Simulation summary

Formula	Space group	System	Theory	Remark	Result
AlN	P6_3mc	Be on Al's site at the I1 stacking fault on (0001), q = -1	PBEsol on r2SCAN geometries	not checked against measurements	dopant segregation energy at the site closest to the fault plane, taken from the side of the polar fault with the lower dopant energy, negative values meaning segregation is favored 0.271 eV; minimum segregation energy over sites near the planar fault, for the side of the polar fault on which the defect has the lower energy, negative if bound to the fault 0.009 eV
N2O on p(2×2)-O/Ru(0001), 0.25 ML O in hcp hollows	-	coverage 0.99 × 10¹⁴ cm⁻², molecular state	vdW-DF2	not checked against measurements; at best metastable, as a reacted form is lower in r2SCAN+rVV10	adsorption energy (negative if bound) -0.49 eV
amorphous SiO2 with 4.1 OH per nm²	-	reaction O-[C4H12NSi]* + HfCp2Cl2 → O-Hf(C5H5)2Cl* + [C4H12NSi]Cl (HfCp2Cl2 = dichlorobis(cyclopentadienyl)hafnium) at a full inhibitor layer of bis(dimethylamino)dimethylsilane (bound by SiMe2(NMe2)2 + H* → SiC4H12N* + C2H7N; 2.1 per nm²), less one molecule per cell,, 1.45 nm² cell	r2SCAN+rVV10	a spectator ligand has slipped on or left its metal; one patch of a glass that a learned potential made; the reference layer relaxed to a lower form; the slab has a lower form	transition-state Bader charge of the reacting O atom -1.59 e; transition-state Bader charge of the reacting Si atom 2.94 e; transition-state Bader charge of the reacting Hf atom 2.33 e; transition-state Bader charge of the reacting Cl atom -0.71 e
the gas-phase dissociative ionization e⁻ + WO2(OH) → WO(OH)⁺ + O + 2 e⁻	-	-	r2SCAN-D4//ωB97X-D3(BJ)	not checked against measurements	minimum energy thermochemically required for the reaction at 0 K 15.44 eV
InGaZnO4 (amorphous, quench rate = 3 K/ps)	-	O atom (bonded to 1 In and 2 Ga; 3.71 Å from the defect) at interstitial H (charge -1; as H on metal; nearest metals Zn at 1.8 Å, In at 1.9 Å, Zn at 2.5 Å, In at 3.4 Å and Zn at 3.5 Å)	DFT-r2SCAN	not checked against measurements; a learned potential made the glass; usually not the lowest form at this charge; includes a lasting rearrangement of the glass; without the cell's charged background, about 0.2 eV higher per unit of positive charge; with the core hole its sign may differ	initial-state ΔBE(O 1s) vs. the O mean in the defect-free film -0.30 eV; initial-state O 1s core-level binding energy shift relative to the same atom in the defect-free structure 0.05 eV
SF6 adsorbed on the clean TiN(100) surface	-	coverage 0.86 per nm², reacted: split into SF2 (unbound) and 4 × F (on Ti), 4 S-F bonds opened	r2SCAN+rVV10	-	non-local van der Waals contribution to the adsorption energy -0.21 eV
bare monoclinic-phase HfO2 (001) substrate	-	Cl atom (bonded to Hf of the surface; accepting an H bond from O) of reacted HCl (split into Cl (on Hf) and H (on O)), coverage = 0.95/nm2	PBEsol ΔSCF on r2SCAN+rVV10 geometries	its lab check passed, but had no case like this; the surface is metastable, as it has a lower form; other products may be lower	Cl 2p3/2 core-level binding energy (CLBE, from the surface's pre-adsorption vacuum level, aligned to one measured peak) 204.46 eV
gaseous NS⁻	-	triplet, anion of: nitrogen monosulfide	ωB97M-V//ωB97X-D3(BJ)	the singlet is spin-contaminated, so the true gap is probably about twice this	Eel(S = 0) − Eel(S = 1) 0.39 eV
TiSi2(001) (C54, bare) vs. SiO2 (amorphous, 4.1 OH/nm²)	-	initial uptake of MoCl5 after the inhibitor butanal (100 Pa; a layer with a one-molecule gap in each cell wherever it stays), precursor gas at 10 Pa	transition-state theory on r2SCAN+rVV10 (no better than guessing on published processes)	this method missed its lab check on sticking probabilities; first steps on ideal surfaces, not a film's selectivity; one patch of a glass that a learned potential made; the slab has a lower form; this approach missed its lab check on selectivity	decades of uptake selectivity, TiSi2(001) over SiO2, at 250 °C 1.0
AlNi	Pm-3m	phosphorus interstitial	RPBE	not checked against measurements; may not be converged with the cell's size; may depend on the cell's size	relative formation energy of P (most stable site = 0) under extreme Ni-rich conditions, at which a native defect forms at no energy cost 3.60 eV; relative formation energy of P (most stable site = 0) under extreme Al-rich conditions, at which a native defect forms at no energy cost 2.69 eV; relative formation energy of P (most stable site = 0) at chemical potentials midway between the two limits 3.14 eV
beta-Si3N4	-	germanium atom occupying a nitrogen lattice site, ground-state configuration in each charge state	DFT-HSE06	not checked against measurements	lowest principal value of the elastic dipole tensor for q = +1, EF = E_VBM (positive = expansive) 4.6 eV; intermediate principal component of the defect elastic dipole in charge state +1, Fermi energy at the valence-band maximum, positive for a defect that expands the host 36.1 eV; largest eigenvalue of the defect force-dipole tensor at charge +1, with the Fermi level at the valence band edge (positive when the defect expands the lattice) 36.1 eV
the reaction Al(dmap)I2* → Al(dmap)I* + I* on Al-terminated θ-CuAl2(001)	-	dmap: 1-dimethylamino-2-propoxide	r2SCAN+rVV10//rev-vdW-DF2	the same calculation in rev-vdW-DF2 missed its lab check	forward activation barrier from the adsorbed reactant 0.09 eV; TS energy vs. gas-phase reactant -2.09 eV
the gas-phase dissociative ionization e⁻ + Ir(SiH3)(CO)2 → Ir(CO)2⁺ + SiH3 + 2 e⁻	-	-	ωB97M-V//ωB97X-D3(BJ)	not checked against measurements; a ground state's spin is unsure	minimum energy thermochemically required for the reaction at 0 K 11.18 eV
bare molybdenum(110)	-	MoCl5 adsorbed on a full inhibitor layer of diethyl disulfide (bound by Et2S2 → 2 C2H5S*; 2.6 per nm²), 1.54 nm² surface unit cell	transition-state theory on rev-vdW-DF2//r2SCAN+rVV10	not checked against measurements; the adsorbed precursor is ionized, so this holds only at about one per cell; with estimated vibrations	Arrhenius activation energy for molecular desorption (400 °C) 1.82 eV; 250 °C rate constant for desorption as the intact molecule, as log10(k/s⁻¹) -0.7; 400 °C rate constant for desorption as the intact molecule, as log10(k/s⁻¹) 3.2; 550 °C rate constant for desorption as the intact molecule, as log10(k/s⁻¹) 5.7
the aqueous reaction Si(OH)(NH2)2(OSiH3) + H3PO4 → Si(OH)(NH2)2(OP(O)(OH)2) + SiH3(OH)	-	undissociated molecules at 1 mol/L in pure water, no explicit solvent	ωB97M-V/C-PCM//B3LYP-D4	checked against only a few measurements	G(products) − G(reactants) at 25 °C -6.4 kJ/mol
Mg(NH2) + Cl⁺ + 2e⁻ channel in the electron ionization of gas-phase MgCl(NH2)	-	-	ωB97M-V//ωB97X-D3(BJ)	not checked against measurements	minimum energy thermochemically required for the reaction at 0 K 17.93 eV
7 atomic layers of Ta-terminated rocksalt TaN(111) between MnP-type NiSi(010) leads	-	bottom/middle/top, surface cell ratio 3:10:3, ε_max = 2.3%, in-plane rotation of close-packed rows between adjacent crystals 7° (lower interface), 7° (upper interface)	r2SCAN + Landauer transport	this method missed its lab check on sharp joins of pure metals; an idealized interface; a lower structure may exist	Sharvin-corrected specific resistance 3.49 fΩ m²; mean electron reflection probability 65.8 %; Landauer–Büttiker conductance per unit area 0.1887 ×10¹⁵ S/m²
perovskite BaTiO3 with 4 Ca for Ba in 8 formula units	-	one quasi-random cell, stress-free, space group Pmm2, pseudocubic axes a ≤ b ≤ c	DFT (LDA)	not checked against measurements; the perovskite cell's tilts and polarity may come from its cation order	avg. ∠M–X–M (X = anion linking MX₆ octahedra) 164.5 °
NH3-covered Si/Ti-terminated Ti5Si3(0001)	-	1.44 nm² surface supercell	rev-vdW-DF2	the program warned about an electronic state	work function at a coverage of 0.7 per nm² 3.94 eV; average Bader charge per adsorbate at a coverage of 0.7 nm⁻² 0.05 e; work function at a coverage of 2.8 per nm² 2.65 eV; average Bader charge per adsorbate at a coverage of 2.8 nm⁻² 0.00 e; work function at a coverage of 4.2 per nm² 2.25 eV; average Bader charge per adsorbate at a coverage of 4.2 nm⁻² -0.03 e
Si	-	substitutional chromium, spin-polarized, total moment 2 μB at charge state 0 and 3 μB at charge state -1	DD-r2SCAN + one-dimensional multiphonon theory with HSE06 coupling	may be a broken-symmetry spin state; from an extrapolated curve; such values missed their lab check badly, and real capture can be far faster	σn (direct multiphonon, 300 K, q = 0) 1.4e-15 cm²
intermediate of the gas-phase reaction SiCl(CH3)3 + Si(NH2)(OSiH3)3 → Si(CH3)3(NHSi(OSiH3)3) + HCl	-	singlet, whose only reacting bonds are the old H-N and the new Si-N; second reactant: a molecular model of an amino group on oxide; surface modeled: silicon oxynitride	PW6B95-D3(BJ)//ωB97X-D3(BJ)	not checked against measurements	H − H(separated reactants) at 298 K 15.6 kJ/mol
amorphous Ga-Zn mixed oxide with a molar Ga-to-Zn ratio of 1:5	-	Zn atom (neighbours O at 1.91, 1.96 and 1.99 Å; nearest metal Zn at 2.83 Å; 1.89 Å from the defect) at an O vacancy (charge +1; the missing O was bonded to 1 Ga and 2 Zn; nearest metals Ga at 1.7 Å, Zn at 1.9 Å, Zn at 2.3 Å, Zn at 3.3 Å and Zn at 3.6 Å)	LAK on r2SCAN geometries	a learned potential made the glass; the structure isn't a minimum in HSE06; this form is never the stable one in HSE06	s-channel spin population in the atom's projector augmented-wave sphere 0.011 electrons; spin-up minus spin-down p occupancy of the atom's PAW sphere 0.023 electrons; net spin of d character in the atom's projector augmented-wave sphere 0.014 electrons
Zn + Lu system (two neutral atoms in free space)	-	unrestricted formalism, lowest electronic state obtained	scalar-relativistic r2SCAN	spin-contaminated, so the true ground state's may differ	N↑ − N↓ at 2.2 Å separation 1; N↑ − N↓ at 2.4 Å separation 1
GeSi3	P-4m2	Pt on Ge's site, an ordered alloy	DFT-HSE06	spin-orbit coupling matters here, and is left out; less sure for a partly filled d or f shell; a charge may not be stable; this method missed its lab check	(0/-1) thermodynamic transition level above the valence band edge 0.84 eV; (0/-1) thermodynamic transition level below the conduction band edge 0.08 eV